DFT results

## Pt5Ni4 [I4/mmm, #139]
r2SCAN results
colour CIELAB (L*): 87
colour CIELAB (a*): 1
colour CIELAB (b*): 4
colour CIELAB (C*): 4

## Au2PtY3 [P4/mmm, #123]
r2SCAN results
colour CIELAB (L*): 67
colour CIELAB (a*): 12
colour CIELAB (b*): 10
colour CIELAB (C*): 16

## GaMoIr2 [P4/mmm, #123]
r2SCAN results
colour CIELAB (L*): 83
colour CIELAB (a*): -2
colour CIELAB (b*): 7
colour CIELAB (C*): 7

## Ba3Ni2P4 [C2/m]
r2SCAN results
colour CIELAB (L*): 62
colour CIELAB (a*): -1
colour CIELAB (b*): 0.00
colour CIELAB (C*): 1

## ordered Zr0.125Ti0.875N [Fm-3m, #225]
r2SCAN results
colour CIELAB (L*): 88
colour CIELAB (a*): -5
colour CIELAB (b*): 53
colour CIELAB (C*): 53

## La2AgGa7 [P4mm]
r2SCAN results
colour CIELAB (L*): 82
colour CIELAB (a*): 1
colour CIELAB (b*): 0.00
colour CIELAB (C*): 1

## Mg3ScY2 [P4/mmm, #123]
r2SCAN results
colour CIELAB (L*): 78
colour CIELAB (a*): 1
colour CIELAB (b*): -2
colour CIELAB (C*): 2

## Sc2TiNiIr2Al3 [Amm2]
r2SCAN results
colour CIELAB (L*): 77
colour CIELAB (a*): 1
colour CIELAB (b*): 0.00
colour CIELAB (C*): 1

## YLa3Ba4Te8 [R-3m, #166]
r2SCAN+rVV10 results
colour CIELAB (L*): 40
colour CIELAB (a*): 3
colour CIELAB (b*): -20
colour CIELAB (C*): 20

## GaZn2Cu8 [Immm, #71]
r2SCAN results
colour CIELAB (L*): 89
colour CIELAB (a*): 2
colour CIELAB (b*): 19
colour CIELAB (C*): 19

## YPd7Sb2 [I4/mmm]
r2SCAN results
colour CIELAB (L*): 80
colour CIELAB (a*): 1
colour CIELAB (b*): 2
colour CIELAB (C*): 3

## Ga3Rh4MgY2 [P-4m2, #115]
r2SCAN results
colour CIELAB (L*): 79
colour CIELAB (a*): 1
colour CIELAB (b*): -2
colour CIELAB (C*): 2